formula & symmetry & theory & result \\
\hline
Ti$_{2}$Pt$_{3}$Cu$_{3}$ & R32, no. 155 & DFT-r2SCAN & quadrupole coupling size (Cu) 23.3 MHz; highest NQR line (Cu) 12.4 MHz \\
C$_{7}$H$_{6}$N$_{2}$S & P2$_{1}$/m, no. 11 & r2SCAN+rVV10 & quadrupole coupling size (S) 36.5 MHz; highest NQR line (S) 18.6 MHz \\